Relaxed structures from a DFT study of a Ge vacancy near the interface of SiO2 on relaxed Si0.25Ge0.75(001)

They can include metastable forms and reference structures, such as a clean host or a free molecule. Learned potentials proposed many of the starting structures, and made any amorphous part.

A periodic cell (Ge139H8O144Si132, charge -1, net moment 1 μB), relaxed in HSE06:
423
Lattice="11.2212 11.2212 0 -11.2212 11.2212 0 0.0683 0.5976 30.4881" pbc="T T T"
O -0.718 5.642 0.125
O -0.58 16.763 0.09
O 5.411 9.299 0.437
O -7.67 11.248 0.433
O -0.089 11.516 0.368
Ge 1.777 7.315 0.509
O -5.94 9.363 0.529
O 3.588 11.101 0.454
Ge -4.523 12.419 0.52
Ge 6.664 12.411 0.503
Ge 1.683 18.698 0.511
O -0.098 0.661 0.665
Si 4.779 4.9 0.72
Si -4.605 6.399 0.716
Si 4.749 16.052 0.719
Si -4.51 17.612 0.716
Si -1.125 10.33 0.83
Si 0.974 12.676 0.807
Si 10.142 10.584 0.901
Si -1.559 15.729 0.875
Si -1.603 4.582 0.977
Si 1.023 1.803 1.078
Si -5.37 8.388 1.719
Si 5.894 8.361 1.699
Si 2.751 11.557 1.819
Ge 0.124 8.565 1.905
Si -8.416 11.712 1.854
Ge -5.502 14.228 1.904
Ge 5.635 14.163 1.924
Ge 2.877 17.048 1.883
Ge 2.781 5.523 1.97
Ge -2.867 11.384 2.026
Ge 0.125 19.973 1.952
Ge 8.314 11.471 2.075
Ge -0.166 14.245 2.089
Ge -3.014 5.811 2.344
Ge -2.866 17.006 2.304
Ge -0.12 3.424 2.503
Ge 4.255 7.171 3.144
Ge -6.94 7.268 3.288
Ge -4.144 9.787 3.317
Ge 7.048 9.814 3.312
Ge 1.576 9.956 3.284
Ge -9.613 10.107 3.318
Ge 4.145 12.814 3.319
Ge -6.972 12.894 3.335
Ge 1.442 15.618 3.327
Ge -1.356 7.226 3.393
Ge -1.337 18.551 3.393
Ge -1.54 1.695 3.533
Ge -1.504 12.802 3.502
Ge -4.154 15.436 3.575
Ge 6.982 15.402 3.591
Ge -0.07 5.376 4.448
Ge 0.019 0.191 4.731
Ge 5.577 5.767 4.733
Si 2.912 8.502 4.664
Si -8.308 8.655 4.738
Ge -5.596 11.307 4.676
Ge 0.05 11.321 4.708
Ge 5.536 11.254 4.666
Si 2.873 3.012 4.773
Si -2.726 8.565 4.823
Si 8.481 8.622 4.823
Si 2.811 14.215 4.755
Ge 0.032 17.03 4.753
Ge 5.539 16.962 4.787
Si 8.334 14.111 5.038
Si -2.757 14.159 4.976
Ge 1.451 6.952 5.875
Ge 1.452 1.61 6.118
Si 4.23 4.351 6.144
Ge -4.17 7.146 6.135
Si -1.343 9.938 6.137
Si 4.181 9.888 6.109
Si -6.976 9.987 6.141
Si 9.861 9.999 6.147
Ge 1.427 12.783 6.115
Ge -4.154 18.375 6.117
Ge 1.475 18.46 6.108
Si -1.426 4.313 6.179
Ge 6.909 12.642 6.2
Ge -4.186 12.69 6.177
Si -1.345 15.606 6.182
Si 4.153 15.576 6.167
Ge 0.043 8.432 7.409
Ge 2.823 5.718 7.505
Ge -5.589 8.59 7.527
Ge 5.626 8.571 7.511
Ge 2.835 11.322 7.511
Ge -8.372 11.372 7.538
Ge -5.598 14.163 7.536
Ge 0.035 14.194 7.55
Ge 0.021 19.825 7.546
Ge 0.012 2.964 7.551
Ge -2.778 5.736 7.563
Ge -2.723 11.311 7.562
Ge 8.448 11.329 7.57
Ge 5.545 14.155 7.554
Ge -2.757 16.977 7.562
Ge 2.811 16.994 7.555
Ge 4.204 7.169 8.928
Ge 1.44 9.864 8.906
Ge 1.438 4.335 8.973
Ge -1.389 7.165 8.966
Ge -4.155 9.938 8.978
Ge 7.044 9.925 8.979
Ge -9.764 9.961 8.992
Ge -7.01 12.799 8.99
Ge -1.372 12.782 8.973
Ge 4.169 12.761 9
Ge 9.83 12.781 8.979
Ge -4.151 15.536 8.974
Ge 7.036 15.518 8.967
Ge 1.438 15.568 8.992
Ge -1.393 18.414 8.989
Ge 4.221 18.412 8.962
Ge 0.032 11.312 10.349
Ge -5.621 16.955 10.343
Ge -0.001 5.719 10.376
Si 2.851 8.55 10.362
Si -2.781 8.563 10.37
Ge -5.574 11.369 10.381
Ge 5.635 11.358 10.384
Si -8.382 14.201 10.387
Si -2.741 14.17 10.379
Si 2.828 14.19 10.394
Si 8.462 14.169 10.377
Ge -0.007 16.953 10.388
Ge 5.606 16.956 10.358
Si -2.798 19.791 10.387
Si 2.854 19.792 10.388
Ge 0.019 22.583 10.401
Ge 1.449 7.132 11.741
Si -1.412 9.941 11.712
Si 4.232 9.938 11.724
Si -6.977 9.954 11.733
Si -7.011 15.577 11.747
Si 4.208 15.569 11.748
Si -1.42 21.169 11.725
Si -1.4 4.315 11.756
Ge -4.192 7.162 11.75
Ge -9.766 12.818 11.785
Ge -4.137 12.806 11.779
Ge 1.448 12.785 11.766
Ge 7.075 12.797 11.78
Si -1.397 15.537 11.764
Ge -4.208 18.381 11.752
Ge 1.448 18.361 11.752
Ge -2.793 5.711 13.13
Ge -0.037 8.531 13.071
Ge -8.311 11.372 13.133
Ge 2.91 11.361 13.129
Ge -5.568 14.268 13.148
Ge 5.653 14.263 13.148
Ge -2.804 16.929 13.13
Ge -0.047 19.755 13.08
Ge 0.015 2.999 13.208
Ge 2.828 5.7 13.196
Ge -5.634 8.564 13.173
Ge 5.576 8.559 13.176
Ge -2.73 11.346 13.164
Ge 8.484 11.346 13.177
Ge 0.015 14.2 13.197
Ge 2.827 16.919 13.194
Ge 1.396 9.942 14.405
Ge 1.394 21.17 14.403
Ge -1.386 7.084 14.539
Ge -1.399 18.301 14.542
Ge 4.128 7.185 14.631
Ge -4.131 9.908 14.565
Ge 7.084 9.899 14.57
Ge -6.884 12.816 14.563
Ge -1.382 12.802 14.625
Ge 4.339 12.809 14.561
Ge 9.841 12.808 14.627
Ge 4.131 18.408 14.621
Ge 1.445 4.332 14.717
Ge 1.445 15.54 14.707
Ge -4.224 15.671 14.673
Ge 7 15.671 14.664
Si -2.71 8.52 15.926
Si 2.653 8.593 15.923
Ge 0.099 11.334 15.935
Si -2.72 19.733 15.94
Si 2.653 19.815 15.913
Ge 0.098 22.559 15.939
Ge -5.462 11.36 15.984
Ge 5.764 11.358 15.988
Si -8.329 14.086 16.029
Si 2.893 14.082 16.024
Si -2.796 14.227 15.978
Si 8.429 14.235 15.976
Ge 0.012 5.812 16.125
Ge 5.569 5.924 16.137
Ge 0.007 17.022 16.114
Ge 5.57 17.142 16.124
Ge -7.452 10.37 17.022
Ge 3.775 10.369 17.026
Si -0.907 9.512 17.101
Si -9.168 12.086 17.118
Si 2.055 12.081 17.113
Si -0.912 20.732 17.098
Si 0.817 19.044 17.243
Si 0.82 7.827 17.261
Si -4.011 12.773 17.338
Si 7.224 12.773 17.335
Si -4.161 7.387 17.42
Si -6.952 15.515 17.362
Si 4.273 15.51 17.353
Ge -1.316 4.201 17.48
Si 7.063 7.377 17.454
Ge -1.311 15.407 17.475
H -0.298 3.16 17.968
H -0.29 14.364 17.954
O -2.811 12.141 18.297
O 8.439 12.158 18.289
O -3.462 6.283 18.375
O -3.471 17.466 18.387
O 3.306 5.083 18.476
O -4.731 8.544 18.454
O 6.519 8.52 18.517
H -7.255 10.011 18.492
H 3.974 10.011 18.498
Si -5.679 13.895 18.533
Si 5.547 13.889 18.52
O 3.316 16.29 18.48
O -1.326 9.964 18.633
O -1.332 21.18 18.633
O 1.866 12.047 18.773
O -9.356 12.053 18.779
O 1.011 7.702 18.913
O 1.009 18.916 18.893
O -6.852 12.825 18.963
O 4.371 12.825 18.953
Si -2.336 5.497 19.219
Si -2.33 16.692 19.223
Si -2.211 11.093 19.374
Si 9.023 11.105 19.371
O 0.909 16.428 19.619
O 0.917 5.221 19.656
Si -8.282 12.821 19.716
Si 2.942 12.813 19.709
Si 2.404 15.852 19.743
Si 2.413 4.644 19.753
O -1.268 6.585 19.788
O -1.269 17.796 19.777
O 2.315 3.064 19.86
Si -4.566 9.162 19.943
O 2.312 14.274 19.861
O -5.042 14.43 19.921
O 6.186 14.431 19.904
Si 0.331 6.694 19.982
Si 6.677 9.183 19.988
O -3.506 10.373 20.03
O 7.708 10.42 20.026
Si 0.332 17.903 19.957
O -3.082 4.826 20.5
O -6.003 9.708 20.485
O 5.223 9.702 20.512
O -1.259 11.845 20.47
O 9.989 11.835 20.471
O -3.058 16.014 20.512
O -4.079 8.012 20.99
Si -4.515 15.494 20.992
Si 6.686 15.511 20.971
O 5.579 16.686 21.039
O 3.03 5.164 21.136
O 7.207 8.1 21.086
O 2.992 16.383 21.137
O -5.597 16.691 21.078
O -8.027 12.238 21.184
O 3.202 12.223 21.173
O 3.969 18.771 21.284
O 4.01 7.54 21.355
O 0.671 7.129 21.495
O 0.69 18.331 21.467
Si 4.255 5.994 21.739
Si -6.785 9.027 21.739
Si 4.22 17.234 21.703
Si 4.442 9.035 21.775
Si -0.656 11.493 21.944
Si 10.576 11.482 21.951
O -8.064 9.872 22.223
O 3.135 9.863 22.215
O -1.128 9.972 22.173
O -10.257 11.485 22.2
O 0.955 11.503 22.175
O -1.139 21.19 22.191
Si -8.647 11.382 22.392
Si 2.56 11.377 22.376
O -4.401 14.724 22.392
O 6.809 14.746 22.371
Si -4.273 8.007 22.599
Si 6.969 8.108 22.691
O -5.658 8.817 22.911
O 5.559 8.887 22.964
O -1.322 12.482 23.028
O 9.908 12.476 23.028
Si 0.505 18.086 23.048
Si 0.515 6.892 23.083
O -4.324 6.499 23.159
O -4.299 17.806 23.21
O 4.218 5.782 23.34
O -3.044 8.681 23.342
O 4.204 17.08 23.31
O -0.204 5.489 23.417
O -0.173 16.66 23.378
O 8.15 8.828 23.492
Si -1.531 9.152 23.49
Si -1.507 20.392 23.533
O -0.441 8.01 23.719
O -0.528 19.145 23.655
O 1.941 6.965 23.819
O -8.112 11.918 23.823
O 3.085 11.908 23.81
O 1.912 18.225 23.819
Si -4.661 14.313 23.925
Si 6.546 14.302 23.891
O -6.047 13.518 24.119
O 5.169 13.49 24.054
O 7.689 13.244 24.297
Si 9.296 13.191 24.337
O -3.516 13.259 24.342
O -1.394 3.468 24.364
Si -1.907 13.187 24.358
O -1.363 14.681 24.402
Si 3.213 6.269 24.517
Si 3.203 17.542 24.498
Si -1.097 5.001 24.673
Si -4.05 5.947 24.66
Si -1.066 16.222 24.655
Si -4.021 17.194 24.687
O -2.453 5.861 24.846
O -1.554 10.07 24.777
O -4.631 15.693 24.788
O 6.567 15.665 24.784
O -2.421 17.082 24.837
O -1.269 21.273 24.826
Si -7.142 12.634 24.912
Si 4.078 12.628 24.873
O 2.789 4.994 25.398
O 3.953 7.363 25.44
O 2.814 16.24 25.351
O 3.929 18.619 25.454
O -4.701 7.016 25.698
O 6.551 7.023 25.747
O -1.455 12.435 25.714
O 9.71 12.445 25.708
O 3.197 13.675 25.718
O -8.05 13.649 25.774
O 4.771 11.598 25.929
O -0.276 5.131 26.046
Si -1.012 10.912 26.001
O -6.439 11.598 25.958
O -0.22 16.407 26.008
O 0.603 10.812 26.097
Si 10.294 10.987 26.056
O 0.675 22.313 26.248
Si -6.03 7.609 26.449
Si 3.235 15.117 26.422
Si 3.222 3.876 26.476
Si 5.191 7.604 26.454
O -6.002 9.174 26.882
O 5.186 9.175 26.861
O -6.538 15.42 27.074
O 4.676 15.43 27.073
Si -6.682 10.614 27.242
Si 4.501 10.613 27.207
O -1.645 10.293 27.35
O 9.656 10.325 27.385
O -8.285 10.492 27.411
O 2.892 10.514 27.35
Si 1.405 11.09 27.481
Si -0.505 5.059 27.637
Si -9.725 11.147 27.644
O 2.212 15.109 27.645
Si -0.466 16.398 27.597
O 2.241 3.875 27.734
O 5.008 6.722 27.793
O 1.276 12.668 27.758
O 5.038 17.939 27.789
O -1.975 16.883 27.931
O -2.016 5.534 27.985
O -0.249 3.539 28.178
O -9.736 12.655 28.187
O -0.244 14.895 28.192
Si -5.954 16.396 28.221
Si 5.242 16.391 28.238
O 0.565 17.483 28.233
O 0.561 6.066 28.319
O -4.384 16.019 28.3
Si 1.181 14.138 28.396
O 6.788 15.953 28.418
Si 1.222 2.97 28.581
O 5.039 11.183 28.642
Si -0.904 9.762 28.688
O 0.633 10.296 28.656
O -6.151 11.191 28.678
O 0.708 21.455 28.718
O -0.821 8.17 28.831
Si -0.872 21.076 28.769
Si -3.13 16.7 29.046
O -0.923 19.493 29.046
Si -3.149 5.408 29.128
Si 0.202 7.095 29.531
Si 0.178 18.381 29.534
O 4.471 16.215 29.646
H -3.756 13.524 29.749
O -6.647 16.186 29.652
O -3.659 18.092 29.717
O -3.702 6.82 29.755
H 7.432 13.558 29.752
O -1.723 10.375 29.929
O 9.63 10.685 29.941
O 1.572 14.031 29.948
O 1.473 3.156 30.162
O -2.527 15.736 30.219
O -2.529 4.484 30.326
Si 5.107 11.337 30.284
Si -6.14 11.402 30.317
H 2.713 9.035 30.407
H 2.791 20.27 30.449

A periodic cell (Ge139H8O144Si132, charge -2), relaxed in HSE06:
423
Lattice="11.2212 11.2212 0 -11.2212 11.2212 0 0.0683 0.5976 30.4881" pbc="T T T"
O -0.73 5.638 0.094
O -0.588 16.763 0.09
O 5.395 9.295 0.449
O -0.099 11.521 0.368
Ge 1.778 7.364 0.462
O -5.945 9.364 0.53
O 3.582 11.109 0.455
O -7.674 11.256 0.45
Ge -4.547 12.436 0.545
Ge 6.666 12.404 0.513
Ge 1.68 18.697 0.521
O -0.101 0.656 0.653
Si 4.763 4.903 0.722
Si -4.609 6.404 0.717
Si 4.752 16.05 0.722
Si -4.52 17.607 0.719
Si -1.137 10.338 0.837
Si 0.967 12.676 0.813
Si -1.614 4.573 0.947
Si 10.142 10.581 0.906
Si -1.567 15.73 0.879
Si 1.02 1.799 1.075
Si -5.37 8.393 1.722
Si 5.884 8.351 1.709
Si 2.745 11.556 1.825
Ge 2.734 5.551 1.92
Ge 0.112 8.564 1.897
Si -8.412 11.734 1.876
Ge -5.553 14.227 1.934
Ge 5.637 14.161 1.928
Ge 2.879 17.046 1.889
Ge -2.881 11.39 2.032
Ge 0.127 19.977 1.966
Ge 8.319 11.467 2.087
Ge -0.172 14.245 2.093
Ge -3.004 5.812 2.33
Ge -2.877 17.001 2.31
Ge -0.131 3.432 2.465
Ge 4.242 7.149 3.143
Ge -6.938 7.269 3.292
Ge -4.158 9.796 3.329
Ge 7.048 9.805 3.314
Ge 1.572 9.948 3.281
Ge -9.614 10.119 3.328
Ge 4.145 12.812 3.321
Ge 1.44 15.616 3.331
Ge -1.328 7.194 3.406
Ge -7.055 12.965 3.408
Ge -1.342 18.547 3.393
Ge -1.522 1.694 3.533
Ge -1.51 12.801 3.508
Ge -4.172 15.434 3.58
Ge 6.995 15.403 3.584
Ge -0.003 5.315 4.419
Si 2.675 3.208 4.668
Si 2.912 8.495 4.662
Si -8.305 8.659 4.742
Ge -5.632 11.334 4.662
Ge 0.048 11.316 4.707
Ge 5.54 11.251 4.668
Ge 0.043 0.212 4.76
Ge 5.544 5.738 4.754
Si -2.716 8.559 4.806
Si 8.478 8.616 4.83
Si 2.812 14.213 4.757
Ge 0.029 17.029 4.757
Ge 5.549 16.959 4.783
Si 8.348 14.112 5.032
Si -2.769 14.156 4.979
Ge 1.463 6.935 5.871
Ge 1.527 1.636 6.105
Ge -4.155 7.141 6.129
Si -1.341 9.928 6.135
Si 4.183 9.883 6.106
Si -6.969 9.988 6.147
Si 9.868 10.001 6.144
Ge 1.426 12.778 6.114
Si -7.028 15.496 6.123
Ge -4.167 18.36 6.111
Ge 1.477 18.46 6.108
Si -1.39 4.295 6.168
Ge 6.92 12.642 6.195
Ge -4.196 12.681 6.178
Si -1.352 15.602 6.182
Si 4.159 15.573 6.165
Ge 0.053 8.421 7.4
Ge 0.033 2.93 7.543
Ge -2.754 5.723 7.544
Ge 2.844 5.694 7.494
Ge -5.581 8.581 7.519
Ge 5.625 8.562 7.512
Ge 2.837 11.317 7.508
Ge -8.379 11.362 7.542
Ge -5.6 14.164 7.535
Ge 0.033 14.189 7.548
Ge 5.553 14.151 7.55
Ge 0.023 19.824 7.549
Ge -2.723 11.305 7.553
Ge 8.453 11.324 7.57
Ge -2.765 16.97 7.563
Ge 2.814 16.991 7.552
Ge 4.201 7.156 8.924
Ge 1.442 9.857 8.903
Ge 1.44 4.327 8.964
Ge -1.382 7.158 8.96
Ge -9.753 9.949 8.998
Ge -4.151 9.931 8.976
Ge 7.046 9.918 8.975
Ge -7.004 12.787 8.987
Ge -1.373 12.774 8.97
Ge 4.173 12.757 8.995
Ge 9.838 12.774 8.979
Ge -4.149 15.52 8.977
Ge 7.051 15.514 8.957
Ge 1.44 15.563 8.988
Ge -1.393 18.409 8.983
Ge 4.227 18.407 8.959
Ge 0.035 11.307 10.345
Ge -5.617 16.948 10.34
Ge 5.615 16.949 10.35
Ge 0.004 5.709 10.37
Si 2.855 8.542 10.36
Si -2.776 8.556 10.365
Ge -5.572 11.362 10.38
Ge 5.637 11.352 10.381
Si -8.378 14.194 10.38
Si -2.734 14.165 10.382
Si 2.832 14.185 10.39
Si 8.468 14.161 10.375
Ge -0.006 16.947 10.385
Si -2.797 19.785 10.386
Si 2.857 19.779 10.393
Ge 0.023 22.571 10.4
Ge 1.451 7.125 11.737
Ge -4.188 7.156 11.746
Si -6.972 9.945 11.733
Si -1.408 9.934 11.709
Si 4.234 9.933 11.722
Si -7.009 15.569 11.743
Si 4.214 15.564 11.744
Ge -4.207 18.374 11.75
Si -1.417 21.161 11.725
Si -1.397 4.31 11.754
Ge -9.762 12.812 11.78
Ge -4.133 12.797 11.777
Ge 1.45 12.78 11.763
Ge 7.078 12.791 11.777
Si -1.39 15.53 11.765
Ge 1.452 18.349 11.753
Ge -2.79 5.705 13.127
Ge -0.034 8.525 13.069
Ge -8.309 11.366 13.129
Ge 2.912 11.356 13.127
Ge -5.566 14.261 13.144
Ge 5.655 14.256 13.146
Ge -2.8 16.924 13.128
Ge -0.044 19.747 13.078
Ge 0.019 2.991 13.204
Ge 2.83 5.694 13.192
Ge -5.63 8.556 13.171
Ge 5.579 8.554 13.174
Ge -2.726 11.339 13.163
Ge 8.486 11.34 13.176
Ge 0.021 14.195 13.199
Ge 2.831 16.908 13.195
Ge 1.399 9.937 14.404
Ge 1.396 21.164 14.401
Ge -1.385 7.079 14.537
Ge -1.396 18.295 14.541
Ge 4.128 7.181 14.627
Ge -4.128 9.901 14.564
Ge 7.085 9.894 14.57
Ge -6.882 12.81 14.56
Ge -1.379 12.796 14.624
Ge 4.34 12.803 14.561
Ge 9.843 12.803 14.625
Ge 4.133 18.402 14.619
Ge 1.446 4.326 14.714
Ge 1.45 15.532 14.71
Ge -4.223 15.665 14.67
Ge 7.002 15.665 14.662
Si -2.708 8.514 15.927
Si 2.655 8.588 15.922
Ge 0.102 11.33 15.936
Si -2.717 19.727 15.94
Si 2.655 19.809 15.912
Ge 0.1 22.553 15.937
Ge -5.461 11.354 15.982
Ge 5.765 11.352 15.988
Si -8.329 14.081 16.027
Si 2.895 14.075 16.028
Si -2.795 14.221 15.976
Si 8.43 14.229 15.975
Ge 0.014 5.807 16.123
Ge 5.57 5.919 16.133
Ge 0.011 17.017 16.114
Ge 5.571 17.136 16.123
Ge -7.45 10.365 17.021
Ge 3.776 10.363 17.028
Si -0.906 9.507 17.099
Si -9.167 12.079 17.117
Si 2.057 12.075 17.116
Si -0.91 20.727 17.098
Si 0.819 19.039 17.242
Si 0.822 7.822 17.259
Si -4.012 12.768 17.335
Si 7.224 12.769 17.334
Si -4.16 7.382 17.419
Si -6.953 15.511 17.358
Si 4.274 15.506 17.354
Ge -1.317 4.198 17.478
Si 7.062 7.373 17.451
Ge -1.312 15.403 17.473
H -0.3 3.158 17.974
H -0.294 14.361 17.962
O -2.813 12.136 18.299
O 8.437 12.155 18.293
O -3.466 6.278 18.382
O -3.475 17.463 18.391
O 3.305 5.079 18.476
O -4.731 8.54 18.455
O 6.518 8.517 18.515
H -7.255 10.007 18.492
H 3.973 10.006 18.499
Si -5.68 13.893 18.529
Si 5.548 13.887 18.52
O 3.315 16.287 18.481
O -1.325 9.959 18.633
O -1.33 21.177 18.634
O -9.354 12.047 18.78
O 1.868 12.044 18.778
O 1.011 7.7 18.912
O 1.01 18.912 18.895
O -6.851 12.824 18.968
O 4.373 12.823 18.959
Si -2.337 5.492 19.22
Si -2.331 16.688 19.221
Si -2.21 11.088 19.372
Si 9.023 11.101 19.371
O 0.907 16.425 19.624
O 0.916 5.22 19.661
Si -8.283 12.819 19.716
Si 2.944 12.812 19.712
Si 2.404 15.851 19.744
Si 2.412 4.64 19.751
O -1.27 6.582 19.789
O -1.271 17.793 19.776
O 2.309 3.061 19.858
Si -4.566 9.159 19.943
O 2.313 14.272 19.866
O -5.041 14.431 19.917
O 6.189 14.428 19.906
Si 0.329 6.694 19.981
Si 6.677 9.178 19.985
O -3.503 10.367 20.033
O 7.711 10.413 20.028
Si 0.329 17.9 19.956
O -3.081 4.824 20.505
O -6.002 9.707 20.485
O 5.224 9.699 20.511
O -1.258 11.842 20.467
O 9.988 11.832 20.472
O -3.057 16.013 20.514
O -4.083 8.009 20.993
Si -4.516 15.495 20.989
Si 6.686 15.508 20.973
O 5.577 16.682 21.042
O 3.031 5.157 21.136
O 7.202 8.093 21.082
O 2.99 16.386 21.137
O -5.598 16.693 21.074
O -8.03 12.241 21.187
O 3.203 12.224 21.177
O 4.004 7.538 21.349
O 3.973 18.771 21.288
O 0.667 7.134 21.494
O 0.683 18.332 21.467
Si 4.253 5.993 21.735
Si -6.784 9.029 21.74
Si 4.219 17.233 21.705
Si 4.439 9.032 21.77
Si -0.657 11.494 21.942
Si 10.575 11.482 21.952
O -8.065 9.873 22.221
O 3.134 9.861 22.213
O -1.133 9.975 22.176
O -10.258 11.485 22.203
O 0.954 11.5 22.174
O -1.141 21.191 22.194
Si -8.648 11.383 22.394
Si 2.559 11.375 22.377
O -4.408 14.725 22.39
O 6.806 14.743 22.374
Si -4.276 8.007 22.602
Si 6.964 8.1 22.687
O -5.657 8.824 22.913
O 5.554 8.879 22.961
O -1.319 12.49 23.023
O 9.905 12.476 23.028
Si 0.5 18.09 23.049
Si 0.511 6.895 23.081
O -4.337 6.501 23.164
O -4.3 17.8 23.208
O 4.218 5.785 23.337
O -3.042 8.674 23.343
O 4.198 17.077 23.312
O -0.218 5.495 23.409
O -0.177 16.665 23.383
O 8.144 8.825 23.485
Si -1.533 9.155 23.493
Si -1.515 20.393 23.534
O -0.438 8.018 23.723
O -0.531 19.15 23.659
O 1.938 6.96 23.815
O -8.111 11.915 23.825
O 3.083 11.904 23.812
O 1.909 18.231 23.815
Si -4.664 14.313 23.923
Si 6.542 14.3 23.895
O -6.05 13.519 24.12
O 5.168 13.483 24.057
O 7.688 13.246 24.302
Si 9.295 13.192 24.339
O -3.518 13.255 24.333
O -1.395 3.47 24.359
Si -1.909 13.192 24.352
O -1.376 14.689 24.395
Si 3.211 6.268 24.515
Si 3.197 17.548 24.498
Si -1.104 5.004 24.669
Si -4.06 5.948 24.666
Si -1.07 16.227 24.66
Si -4.024 17.195 24.689
O -2.463 5.86 24.843
O -1.565 10.077 24.778
O -4.628 15.691 24.788
O 6.558 15.664 24.786
O -2.424 17.09 24.842
O -1.292 21.275 24.828
Si -7.143 12.634 24.916
Si 4.071 12.628 24.878
O 2.788 4.991 25.391
O 3.946 7.363 25.438
O 2.803 16.249 25.353
O 3.924 18.63 25.446
O -4.711 7.016 25.704
O 6.543 7.025 25.744
O -1.455 12.444 25.707
O 9.712 12.447 25.709
O 3.187 13.684 25.708
O -8.054 13.65 25.773
O 4.759 11.602 25.94
O -0.279 5.137 26.036
Si -1.02 10.919 26.002
O -6.438 11.602 25.963
O -0.224 16.404 26.013
O 0.594 10.812 26.095
Si 10.287 10.985 26.058
O 0.669 22.297 26.238
Si 3.223 15.122 26.421
Si 3.22 3.878 26.476
Si -6.041 7.616 26.451
Si 5.183 7.603 26.456
O -6.01 9.18 26.886
O 5.175 9.175 26.86
O -6.539 15.42 27.069
O 4.664 15.433 27.069
Si 4.491 10.612 27.217
Si -6.686 10.622 27.252
O -1.662 10.312 27.35
O 9.651 10.328 27.389
O -8.291 10.502 27.406
O 2.881 10.511 27.353
Si 1.394 11.091 27.483
Si -0.511 5.079 27.631
Si -9.734 11.151 27.636
O 2.202 15.109 27.644
Si -0.47 16.398 27.604
O 2.235 3.881 27.729
O 5.002 6.719 27.791
O 1.273 12.671 27.752
O 5.011 17.943 27.785
O -1.978 16.886 27.932
O -2.025 5.553 27.965
O -0.254 3.561 28.176
O -9.759 12.665 28.157
O -0.251 14.893 28.194
Si -5.954 16.392 28.221
Si 5.232 16.396 28.234
O 0.565 17.479 28.238
O 0.554 6.096 28.296
O -4.382 16.023 28.288
Si 1.174 14.136 28.4
O 6.782 15.972 28.384
Si 1.213 2.977 28.576
O 5.031 11.176 28.65
Si -0.926 9.774 28.69
O 0.613 10.305 28.653
O -6.162 11.198 28.687
O 0.704 21.463 28.716
O -0.851 8.181 28.818
Si -0.874 21.076 28.773
Si -3.133 16.701 29.047
O -0.919 19.492 29.039
Si -3.161 5.425 29.108
Si 0.187 7.116 29.519
Si 0.179 18.38 29.54
O -6.642 16.174 29.65
O 4.474 16.211 29.646
O -3.72 6.831 29.743
O -3.666 18.092 29.717
H -3.785 13.545 29.77
H 7.428 13.549 29.756
O -1.739 10.389 29.932
O 9.625 10.677 29.946
O 1.568 14.027 29.949
O 1.475 3.143 30.152
O -2.529 15.736 30.217
O -2.551 4.489 30.296
H 2.65 9.111 30.32
Si 5.102 11.333 30.296
Si -6.146 11.41 30.333
H 2.786 20.266 30.449
